First-principles data

According to r2SCAN, Re2AgGa (space group P4/mmm) (at 4 GPa) has a volumetric change of -1.757 %.